1. AgAu3O2 [R-3m], -0.75% biaxial strain in the (0001) plane: HSE06@PBE theoretical minimum direct band gap 1.943 eV